DFT results

* Ce2Sc3Si4 in Pnma: r2SCAN meta-GGA average atomic basin volume of cerium from Bader analysis 22.2 Å³, average atomic basin volume of scandium from Bader analysis 12.2 Å³, average atomic basin volume of silicon from Bader analysis 27.9 Å³
* Hf4ZnN2 in Cmcm: r2SCAN meta-GGA average atomic basin volume of hafnium from Bader analysis 14.5 Å³, average atomic basin volume of zinc from Bader analysis 21.4 Å³, average atomic basin volume of nitrogen from Bader analysis 12.4 Å³
* Ba3SiO in #12: r2SCAN+rVV10 average atomic basin volume of barium from Bader analysis 40.3 Å³, average atomic basin volume of silicon from Bader analysis 40.5 Å³, average atomic basin volume of oxygen from Bader analysis 18.6 Å³
* sodium silver lead iodide (NaAgPb2I6) in #146: r2SCAN+rVV10 average atomic basin volume of sodium from Bader analysis 9.9 Å³, average atomic basin volume of silver from Bader analysis 21.1 Å³, average atomic basin volume of lead from Bader analysis 27.1 Å³, average atomic basin volume of iodine from Bader analysis 49.4 Å³
* cobalt aluminum silicide (Co3AlSi5) in #15: r2SCAN meta-GGA average atomic basin volume of cobalt from Bader analysis 14.8 Å³, average atomic basin volume of aluminum from Bader analysis 5.0 Å³, average atomic basin volume of silicon from Bader analysis 13.3 Å³
* Sr-Pt-In-Al compound Sr2Pt3InAl4 in #115: r2SCAN meta-GGA average atomic basin volume of strontium from Bader analysis 18.2 Å³, average atomic basin volume of platinum from Bader analysis 35.2 Å³, average atomic basin volume of indium from Bader analysis 25.8 Å³, average atomic basin volume of aluminum from Bader analysis 9.7 Å³
* YCu10Zn2 in Fmmm: r2SCAN meta-GGA average atomic basin volume of yttrium from Bader analysis 14.7 Å³, average atomic basin volume of copper from Bader analysis 13.2 Å³, average atomic basin volume of zinc from Bader analysis 12.7 Å³
* wadeite (K2ZrSi3O9): r2SCAN meta-GGA average atomic basin volume of potassium from Bader analysis 20.8 Å³, average atomic basin volume of zirconium from Bader analysis 9.9 Å³, average atomic basin volume of silicon from Bader analysis 2.8 Å³, average atomic basin volume of oxygen from Bader analysis 17.0 Å³
* HgSnI2 in R3m: r2SCAN+rVV10 average atomic basin volume of mercury from Bader analysis 45.3 Å³, average atomic basin volume of tin from Bader analysis 24.9 Å³, average atomic basin volume of iodine from Bader analysis 45.1 Å³
* lithium manganese nitride (Li3MnN2) in #63: r2SCAN meta-GGA average atomic basin volume of lithium from Bader analysis 3.3 Å³, average atomic basin volume of manganese from Bader analysis 16.5 Å³, average atomic basin volume of nitrogen from Bader analysis 18.6 Å³
* C2H5N3NaO4PS in P-1: r2SCAN+rVV10 average atomic basin volume of sulfur from Bader analysis 37.5 Å³
* KNa2SbCl6 in #146: r2SCAN+rVV10 average atomic basin volume of potassium from Bader analysis 21.3 Å³, average atomic basin volume of sodium from Bader analysis 9.2 Å³, average atomic basin volume of antimony from Bader analysis 19.4 Å³, average atomic basin volume of chlorine from Bader analysis 35.2 Å³
* Hf-In compound Hf3In in #139: r2SCAN meta-GGA average atomic basin volume of hafnium from Bader analysis 20.3 Å³, average atomic basin volume of indium from Bader analysis 26.3 Å³
* YCd2NpO6 in R3: r2SCAN+U average atomic basin volume of yttrium from Bader analysis 12.4 Å³, average atomic basin volume of cadmium from Bader analysis 15.4 Å³, average atomic basin volume of neptunium from Bader analysis 15.0 Å³, average atomic basin volume of oxygen from Bader analysis 14.1 Å³
* KEuSiS4 in #4: r2SCAN meta-GGA average atomic basin volume of potassium from Bader analysis 22.4 Å³, average atomic basin volume of europium from Bader analysis 18.1 Å³, average atomic basin volume of silicon from Bader analysis 5.4 Å³, average atomic basin volume of sulfur from Bader analysis 33.6 Å³
* cesium sodium mercury fluoride (CsNa4Hg3F12) in #204: r2SCAN meta-GGA average atomic basin volume of cesium from Bader analysis 30.9 Å³, average atomic basin volume of sodium from Bader analysis 7.7 Å³, average atomic basin volume of mercury from Bader analysis 19.2 Å³, average atomic basin volume of fluorine from Bader analysis 15.0 Å³